Computed values

TASK on r2SCAN geometries run on MgZnO2 (Pmc21) with Mo on 3.12% of the Mg sites (6.6×10²⁰ cm⁻³), ordered alloy, periodic array of neutral dopants, at the undoped r2SCAN lattice, site symmetry 1, no spin-orbit coupling (remark: not checked against measurements; another form is close in energy, and other methods may prefer it; dopant states pin the Fermi level, so the carrier count is an estimate) finished: doping-induced shift of the lowest sublevel of the split conduction band edge (majority spin) = -0.523 eV, lowest majority-spin CBM sublevel spectral weight = 16 %, shift ΔE of the second-lowest CBM-derived majority-spin level upon doping = -0.029 eV, spectral weight of the second-lowest level into which the conduction band edge splits, majority spin = 81 %
DFT (r2SCAN) run on SrTiO3 in the cubic Pm-3m structure with 12.5% of the Ti atoms replaced by W (2.1×10²¹ cm⁻³), periodic charge-neutral doping, pristine r2SCAN lattice constants, SOC not included (remark: not checked against measurements) finished: doping-induced shift of the lowest level of the split conduction band edge = -0.184 eV, spectral weight carried by the lowest level arising from the conduction-band-edge splitting = 70 %, shift of the second-lowest split CBM level upon doping = 0.223 eV, spectral weight of the second-lowest sublevel of the split CBM = 28 %
DFT (r2SCAN) run on AlSb (F-43m) with C replacing 3.12% of the Sb atoms (5.4×10²⁰ cm⁻³), non-SOC calculation, ordered array of charge-neutral dopants, undoped r2SCAN+rVV10 cell parameters (remark: not checked against measurements) finished: doping-induced shift of the lowest level of the split conduction band edge = -0.036 eV, spectral weight carried by the lowest level arising from the conduction-band-edge splitting = 57 %, shift of the second-lowest split CBM level upon doping = 0.078 eV, spectral weight of the second-lowest sublevel of the split CBM = 34 %
TASK on r2SCAN geometries run on InAs (F-43m) with Pb replacing 3.12% of the In atoms (5.6×10²⁰ cm⁻³), non-SOC calculation, ordered array of charge-neutral dopants, undoped r2SCAN+rVV10 cell parameters (remark: not checked against measurements; its carriers are neither clearly free nor bound; the conduction band edge is ill-defined) finished: doping-induced shift of the lowest sublevel of the split conduction band edge (majority spin) = -0.326 eV, lowest majority-spin CBM sublevel spectral weight = 66 %, shift ΔE of the second-lowest CBM-derived majority-spin level upon doping = 0.373 eV, spectral weight of the second-lowest level into which the conduction band edge splits, majority spin = 32 %
LAK on r2SCAN+rVV10 geometries run on γ-InSe:Ge (R3m) with 3.12% of In replaced by Ge (5.3 × 10^20 cm^-3), bulk layered crystal, periodic neutral dopants, site beside 3 Se and 1 In (upper half of its layer, along z), undoped r2SCAN+rVV10 lattice, site symmetry 3m, no SOC (remark: not checked against measurements; another form is close in energy, and other methods may prefer it; the conduction band edge is ill-defined) finished: doping-induced shift of the lowest sublevel of the split conduction band edge (majority spin) = -0.442 eV, lowest majority-spin CBM sublevel spectral weight = 47 %, shift ΔE of the second-lowest CBM-derived majority-spin level upon doping = 0.249 eV, spectral weight of the second-lowest level into which the conduction band edge splits, majority spin = 50 %